Simulation summary

Task: estimate the r2SCAN meta-GGA result for the Mg-Nb pair (Mg$_{Hf}$–Nb$_{Hf}$) in baddeleyite-type HfO$_2$.
Answer: metastable trap level E$_t$ − E$_v$ (1-/0) 0.17 eV

Task: estimate the r2SCAN meta-GGA result for the O-O pair (O$_{i}$–O$_{i}$) in 4H-SiC.
Answer: metastable trap level E$_t$ − E$_v$ (0/1+) 0.06 eV and metastable trap level E$_t$ − E$_v$ (2-/1-) 0.78 eV

Task: estimate the r2SCAN meta-GGA result for the Hf-O pair (Hf$_{Si}$–O$_{i}$) in beta-Si$_3$N$_4$.
Answer: metastable trap level E$_t$ − E$_v$ (1-/0) 1.81 eV and metastable trap level E$_t$ − E$_v$ (2-/1-) 1.44 eV

Task: estimate the r2SCAN meta-GGA result for the Ga-W pair (Ga$_{Hf}$–W$_{Hf}$) in ordered Hf$_{0.5}$Zr$_{0.5}$O$_2$ (Pc) (an ordered alloy) (remark: some electrons of Ga_Hf–W_Hf(-4) may be the host's own; a level of Ga_Hf–W_Hf may be missing).
Answer: metastable trap level E$_t$ − E$_v$ (4-/3-) 4.21 eV and metastable trap level E$_t$ − E$_v$ (5-/4-) 4.70 eV

Task: estimate the r2SCAN meta-GGA result for the P-P pair (P$_{N}$–P$_{N}$) in wurtzite GaN (P6$_3$mc).
Answer: metastable trap level E$_t$ − E$_v$ (1+/2+) 0.19 eV and metastable trap level E$_t$ − E$_v$ (0/1+) 0.39 eV

Q: What does HSE06 hybrid DFT give for the Y-H pair (Y$_{Zr}$–H$_{i}$) in zircon-type ZrSiO$_4$?
A: The metastable trap level E$_t$ − E$_v$ (1-/0) is 6.04 eV, the metastable trap depth E$_c$ − E$_t$ (1-/0) is 0.41 eV, the metastable trap level E$_t$ − E$_v$ (2-/1-) is 4.10 eV and the metastable trap depth E$_c$ − E$_t$ (2-/1-) is 2.35 eV.

Task: estimate the HSE06 hybrid DFT result for the C-vacancy pair (C$_{As}$–V$_{As}$) in ZB GaAs.
Answer: metastable trap level E$_t$ − E$_v$ (2-/1-) 1.09 eV and metastable trap depth E$_c$ − E$_t$ (2-/1-) 0.26 eV

Q: What does r2SCAN meta-GGA give for La on Zr's site next to Mg on Zr's site in monoclinic ZrO2 (P21/c)?
A: The metastable trap level E$_t$ − E$_v$ (3-/2-) is 1.10 eV.

Q: What does HSE06 hybrid DFT give for the Au-Si pair (Au$_{Si}$–Si$_{i}$) in diamond cubic Si (Fd$\bar{3}$m) (remark: Au_Si–Si_i(0) has rearranged away from the named sites)?
A: The metastable trap level E$_t$ − E$_v$ (1-/0) is 0.93 eV and the metastable trap depth E$_c$ − E$_t$ (1-/0) is 0.21 eV.

Task: estimate the HSE06 hybrid DFT result for F on O's site next to a vacancy of O in wurtzite BeO (P63mc).
Answer: metastable trap level E$_t$ − E$_v$ (2+/3+) 3.66 eV, metastable trap depth E$_c$ − E$_t$ (2+/3+) 5.91 eV, metastable trap level E$_t$ − E$_v$ (1+/2+) 3.27 eV and metastable trap depth E$_c$ − E$_t$ (1+/2+) 6.30 eV

Q: What does r2SCAN meta-GGA give for the N-Si pair (N$_{O}$–Si$_{Al}$) in alpha-Al$_2$O$_3$?
A: The metastable trap level E$_t$ − E$_v$ (1-/0) is 6.89 eV and the metastable trap level E$_t$ − E$_v$ (2-/1-) is 6.18 eV.

Task: estimate the HSE06 hybrid DFT result for the F-La pair (F$_{O}$–La$_{Hf}$) in zircon-type HfSiO$_4$.
Answer: metastable trap level E$_t$ − E$_v$ (1-/0) 6.52 eV and metastable trap depth E$_c$ − E$_t$ (1-/0) 0.72 eV

Q: What does r2SCAN meta-GGA give for the Hf-Li pair (Hf$_{Si}$–Li$_{i}$) in α-quartz SiO$_2$ (remark: the host may rearrange around Hf_Si–Li_i(-1))?
A: The metastable trap level E$_t$ − E$_v$ (1-/0) is 5.15 eV.

Q: What does HSE06 hybrid DFT give for N on O's site next to a vacancy of O in wurtzite ZnO (P63mc)?
A: The metastable trap level E$_t$ − E$_v$ (0/1+) is 2.32 eV, the metastable trap depth E$_c$ − E$_t$ (0/1+) is 0.21 eV, the metastable trap level E$_t$ − E$_v$ (1-/0) is 1.92 eV and the metastable trap depth E$_c$ − E$_t$ (1-/0) is 0.61 eV.

Q: What does r2SCAN meta-GGA give for the S-O pair (S$_{O}$–O$_{i}$) in β-Ga$_2$O$_3$ (C2/m)?
A: The metastable trap level E$_t$ − E$_v$ (0/1+) is 1.17 eV and the metastable trap level E$_t$ − E$_v$ (2-/1-) is 2.31 eV.

Q: What does r2SCAN meta-GGA give for the C-vacancy pair (C$_{N}$–V$_{B}$) in h-BN (P6$_3$/mmc) (remark: C_N–v_B(+1) can rearrange into a lower defect; C_N–v_B(0) can rearrange into a lower defect; C_N–v_B can rearrange into a lower defect)?
A: The metastable trap level E$_t$ − E$_v$ (0/1+) is 2.28 eV.